With HSE06, we obtain for BiInO3 [Pna21] a strong-absorption edge at α = 10 × 10⁴ cm⁻¹ of 4.330 eV, an optical reflectivity at a wavelength of 589 nm of 15.76 %, an index of refraction at 589 nm of 2.317, an optical extinction coefficient at a wavelength of 589 nm of 0.000, an index of refraction at 193 nm of 2.251 and an optical extinction coefficient at a wavelength of 193 nm of 1.486.
With HSE06, we obtain for Pb3S5Zn2 [I-4m2] a strong-absorption edge at α = 10 × 10⁴ cm⁻¹ of 2.531 eV, an optical reflectivity at a wavelength of 589 nm of 27.45 %, an index of refraction at 589 nm of 3.192, an optical extinction coefficient at a wavelength of 589 nm of 0.160, an index of refraction at 193 nm of 1.677 and an optical extinction coefficient at a wavelength of 193 nm of 2.183.
With GW (G₀W₀@r²SCAN), we obtain for Li8O16Se3W [P2] a strong-absorption edge at α = 10 × 10⁴ cm⁻¹ of 5.852 eV, an optical reflectivity at a wavelength of 589 nm of 8.398 %, an index of refraction at 589 nm of 1.816, an optical extinction coefficient at a wavelength of 589 nm of 0.000, an index of refraction at 193 nm of 2.226 and an optical extinction coefficient at a wavelength of 193 nm of 0.397.
With TM, we obtain for AgAlCl6FrK [F-43m] a strong-absorption edge at α = 10 × 10⁴ cm⁻¹ of 5.038 eV, an optical reflectivity at a wavelength of 589 nm of 10.22 %, an index of refraction at 589 nm of 1.940, an optical extinction coefficient at a wavelength of 589 nm of 0.000, an index of refraction at 193 nm of 2.142 and an optical extinction coefficient at a wavelength of 193 nm of 0.513.
With r²SCAN+D3(BJ), we obtain for ClInSe [Pmmn] (in the ScSeCl lattice) a strong-absorption edge at α = 10 × 10⁴ cm⁻¹ of 2.964 eV, an optical reflectivity at a wavelength of 589 nm of 21.59 %, an index of refraction at 589 nm of 2.734, an optical extinction coefficient at a wavelength of 589 nm of 0.055, an index of refraction at 193 nm of 2.347 and an optical extinction coefficient at a wavelength of 193 nm of 1.538.
With r2SCAN, we obtain for Au2S2SiTe2Zn [C2] a strong-absorption edge at α = 10 × 10⁴ cm⁻¹ of 2.173 eV, an optical reflectivity at a wavelength of 589 nm of 34.09 %, an index of refraction at 589 nm of 3.773, an optical extinction coefficient at a wavelength of 589 nm of 0.344, an index of refraction at 193 nm of 1.760 and an optical extinction coefficient at a wavelength of 193 nm of 1.899.
With TPSS, we obtain for O6SrTeZr [P312] (at 3 GPa) a strong-absorption edge at α = 10 × 10⁴ cm⁻¹ of 4.076 eV, an optical reflectivity at a wavelength of 589 nm of 11.46 %, an index of refraction at 589 nm of 2.024, an optical extinction coefficient at a wavelength of 589 nm of 0.000, an index of refraction at 193 nm of 2.207 and an optical extinction coefficient at a wavelength of 193 nm of 0.636.
Calculations on ordered In0.2Al0.8As0.8Sb0.2 [I-4m2] (at 2 GPa) with r2SCAN yield a strong-absorption edge at α = 10 × 10⁴ cm⁻¹ of 2.670 eV, an optical reflectivity at a wavelength of 589 nm of 30.94 %, an index of refraction at 589 nm of 3.505, an optical extinction coefficient at a wavelength of 589 nm of 0.078, an index of refraction at 193 nm of 1.293 and an optical extinction coefficient at a wavelength of 193 nm of 2.739.